Computed values

Crystal; Symmetry; System; Theory; Remark; Result; measured
Al substituting for Cu at the Σ5 (310)[001] symmetric tilt grain boundary in θ-CuAl2; -; with 2.2 solute atoms per square nanometre; LAK + Landauer transport; "the same calculation in r2SCAN missed its lab check on pure metals' clean boundaries; may include another fault beside the boundary; the solute hardly binds there; the solute's site lies off the boundary plane; may not be converged"; "ΔRA relative to the clean boundary 0.088 fΩ m²; resistance–area product (RA) 0.612 fΩ m²; mean reflection coefficient for electrons 35.7 %; Landauer conductance per unit cross-sectional area 0.5841 ×10¹⁵ S/m²"; -
the reaction SiCl4* → SiCl3* + Cl* on Ni-terminated δ-Ni2Si(100) (axes b < a < c) precovered with 3.8 SiCl per nm²; -; 1.05 nm² cell; rev-vdW-DF2; "this method missed its lab check on clean surfaces' barriers; any barrier to entering the layer is left out; the saddle is mainly another motion than the bond's breaking"; ETS − E(gas-phase reactant) -0.49 eV; -
wurtzite AlN; -; nitrogen–nitrogen complex (N_{i}–N_{i}), charge +1, spin 1/2, about C1 symmetry, nucleus: Al with 4 N at 1.87 to 1.88 Å, 2.66 Å from the atom with the most spin; r²SCAN on HSE06 geometries; the isotropic part lacks core polarization; "²⁷Al Fermi contact coupling A_iso 17.0 MHz; ²⁷Al dipolar hyperfine coupling b (A∥ = a_iso + 2b) 1.90 MHz"; -
substitutional gold on an iridium site in a-Ir45Ta55; -; mean of the per-site values; PBEsol on r²SCAN geometries; "not checked against measurements; a learned potential made the glass; only 2 sites gave a value"; E_f of the substitutional defect relative to bulk Au and bulk Ir 1.03 eV; -
a-LaAlO3; -; one Ar atom, most stable site in a single supercell, center 2.37 Å from the nearest unperturbed host atom, shortest guest–host distance d(Ar–O) = 2.74 Å; rev-vdW-DF2 on r²SCAN+rVV10 geometries; "not checked against measurements; a learned potential made the glass"; E(host + dissolved gas) − E(host) − E(free gas) 0.63 eV; -
protolytic ligand substitution of SnCl4(g) with HN(CH3)2(g) that produces Sn(N(CH3)2)Cl3(g) and releases HCl(g); -; -; transition-state theory with Eckart tunneling on ωB97M-V//ωB97X-D3(BJ); this method missed its lab check on rates; "log10 per-collision reaction probability (HPL, 100 °C) -10.3; log10 per-collision reaction probability (HPL, 200 °C) -9.2; log10 per-collision reaction probability (HPL, 300 °C) -8.5; log10 per-collision reaction probability (HPL, 400 °C) -8.0"; -
aqueous cleavage of the Si-Si bond of SiF2-Si on an edge of a ten-atom silicon cage capped with H, as on a (100) face (a cluster model of silicon), by HF2⁻ with NH4⁺; -; reactants plus 3 explicit H2O, preformed etchant complex conc. 1 M, associative mechanism; ωB97M-V/C-PCM//B3LYP-D4; "this method missed its lab check; no saddle was found, so a constrained structure stands in for it"; G_rel of the second TS (Si–Si bond rupture, 25 °C, zero at the isolated reactants) 52.7 kJ/mol; -
hexagonal Co; P63/mmc; (6-1-50) slab, miscut from (10-10), no reconstruction, short first interlayer spacing on the terrace, lowest-energy step-edge termination (PBEsol), minimum coordination number 7 at Co; LDA on rescaled PBEsol geometries; not checked against measurements; surface energy γ 3.12 J m⁻²; Co (phase not stated): mean surface energy = 1.95 J/m² (at melting point)
diamond cubic Si; -; substitutional sulfur (S_{Si}), charge +1, spin 1/2, about Td symmetry, nucleus: Si with 4 Si at 2.35 to 2.36 Å, 4.5 Å from the atom with the most spin, mean of 6 alike; HSE06; -; Voronoi spin population of the atom 0.000 electrons; -
bulk solid SnF4; I4/mmm; etch reaction SnF4(s) + DME(g) → SnF4(DME)(g) (DME = 1,2-dimethoxyethane); RPBE//r²SCAN+rVV10; only r2SCAN+rVV10 has a lab check's verdict; overall reaction energy, normalised to the number of atoms removed -0.31 eV; -
wurtzite-structure GaN containing 25 at.% beryllium and 25 at.% silicon relative to total cations; -; zero stress, single Ga24Be12Si12N48 SQS, homogeneous polarization switching via the nonpolar h-BN-like phase; HSE06 on r²SCAN+rVV10 geometries; -; calculated band-gap energy (at the transition state) 2.67 eV; -
isolated Ta adatom at the A-type step (square microfacet) of Al(111); -; -; RPBE; "the same calculation in r2SCAN+rVV10 missed its lab check on metal adatoms; the adatom is metastable, as it's lower once it enters or rearranges the surface"; ΔE_ads at the bottom of the step, from the free atom (negative for exothermic adsorption) -5.481 eV; -
fluorinated m-HfO2(-111) with 18.3 F/nm²; -; ligand transfer F* + Al(C2H5)3 → C2H5* + AlF(C2H5)2, which hands C2H5 to a top Hf atom (originally bonded to 5 F and 3 O), lateral cell area of 1.31 nm²; r²SCAN+rVV10; "this method missed its lab check on barriers; a higher saddle may lie on the way; a more strongly bound state lies off this path; the starting site has a lower form; the surface is metastable, as it has a lower form"; overall energy barrier, desorption included (largest energy rise from any state to any later state) 1.63 eV; -
β-Si3N4(0001) with 6.0 OH and 6.0 NH per nm²; -; "band of the O-H stretch of hydrogen-bonded OH bonded to Si (the lower in wavenumber of 2 such; one mode per cell) at the reacting site after the step O-H* + Hf(NMe2)4 → O-Hf(NMe2)3* + HNMe2, 1.5 nm² cell"; PBEsol; "not checked against measurements; the product may have lower forms"; IR band intensity per simulation cell (electric field along the surface normal) 13 km/mol; -
reaction Ru(C6H6)(tmm)(g) + 4 CH3CH(CH3)OH(g) → Ru(s) + 4 CH3C(CH2)OH(g) + 5 C2H4(g); -; tmm: trimethylenemethane; rev-vdW-DF2; this method missed its lab check, putting depositions too far uphill; "ΔE_rxn (electronic) 4.37 eV; ΔrG at 200 °C, pi = 1 bar for every gas 0.58 eV; ΔrG at 300 °C, pi = 1 bar for every gas -0.12 eV; ΔrG at 400 °C, pi = 1 bar for every gas -0.82 eV"; -
amorphous indium gallium oxide with an atomic In:Ga ratio of 1:5; -; "O atom (bonded to 3 Ga; 3.29 Å from the defect) at an O vacancy holding one H (charge -1; as H on metal; the missing O was bonded to 3 Ga; nearest metals Ga at 1.8 Å, Ga at 1.8 Å, Ga at 2.0 Å, Ga at 3.3 Å and Ga at 3.6 Å)"; LAK on r²SCAN geometries; "such values missed their lab check; a learned potential made the glass; metals trap two of the electrons, and in HSE06 such forms are almost never as stable as charge +1"; ¹⁷O quadrupole coupling constant (C_Q) 3.89 MHz; -
amorphous indium gallium zinc oxide with an atomic ratio of In:Ga:Zn = 1:2:1; -; "O atom (bonded to 4 In; 2.77 Å from the defect) at an O vacancy holding two H (charge 0; as two H on metals; the missing O was bonded to 2 In, 1 Ga and 1 Zn; nearest metals Zn at 2.1 Å, In at 2.2 Å, Ga at 2.3 Å, In at 2.4 Å and In at 3.3 Å)"; LAK on r²SCAN geometries; "such values missed their lab check; a learned potential made the glass"; ¹⁷O quadrupole coupling constant (C_Q) -1.90 MHz; -
unpassivated Ir(111) surface; -; "reaction OMe* → H2C=O* + H* (ligand's decomposition on a metal; following MeOH → OMe* + H), 1.02 nm² slab cell"; r²SCAN+rVV10; -; "TS bond length of the C–H bond that is cleaved 1.68 Å; lower bound on ν_imag at the transition state 415 cm^-1"; -
amorphous indium gallium zinc oxide with an atomic ratio of In:Ga:Zn = 2:1:3; -; Zn atom (bonded to 4 O at 1.89 to 2.09 Å), undefected host, quenched structure no. 7; r²SCAN with semicore states; "such values missed their lab check; a learned potential made the glass; the sign means little, as η is near 1"; ⁶⁷Zn C_Q 22.6 MHz; -
aqueous cleavage of the Si-N bond of Si(OPO(OH)2)(OH)2-NHSiH3 (a cluster model of nitride in phosphoric acid) by H2PO4⁻; -; 1 M etchant, 3 more waters treated explicitly, associative channel; ωB97M-V/C-PCM//B3LYP-D4; this method missed its lab check; "ΔG of the reactant complex vs. separated reactants (25 °C) -43.0 kJ/mol; first transition-state free energy referenced to the reactants at infinite separation (silicon–oxygen bond formation, 25 °C) -3.4 kJ/mol; free energy of the adduct intermediate relative to the isolated reactants at 25 °C -35.3 kJ/mol; Gibbs free energy of TS2 (Si–N bond cleavage) relative to the separated reactants at 25 °C -30.2 kJ/mol; G_rel of the product complex (25 °C, reference: infinitely separated reactants) -69.6 kJ/mol"; -
diffusion of the interstitial N along the Σ11 (113)[1-10] symmetric tilt grain boundary in L12 Al3Sc; -; -; PBEsol; not checked against measurements; energy of the defect at the boundary minus that of the same defect in bulk Al3Sc -0.56 eV; -
layer of atomic F on the ferromagnetic Ni(111) surface; -; F coverage of 10.5 atoms/nm²; r²SCAN+rVV10 on rescaled rev-vdW-DF2 geometries; the same calculation in rev-vdW-DF2 missed its lab check on pure metals; integral adsorption energy per F atom relative to gaseous HF − ½ H2, negative if exothermic -0.50 eV; -
cyclo[C(CH)CCCHCH] adsorbed on Al-terminated D023-ZrAl3(110); -; -; rev-vdW-DF2; -; "minimum adsorbate–surface C–Al distance 2.00 Å; minimum adsorbate–surface C–Zr distance 2.30 Å; longest C-H bond length in the adsorbate 1.10 Å; longest C-C bond length in the adsorbate 1.53 Å"; -
dissociation of adsorbed MoF5 into MoF4* and F* on Si-terminated Mo3Si(110) bearing 5.9 CH3 per nm²; -; simulation cell of 1.35 nm² in the surface plane; RPBE//rev-vdW-DF2; "the surface itself rearranges; the layer rearranges into a higher form than its reference, and a lower one may exist; further bonds break past the saddle"; "ETS − E(gas-phase reactant) 0.78 eV; change in transition-state energy from the clean surface, with both energies relative to the gas 2.15 eV"; -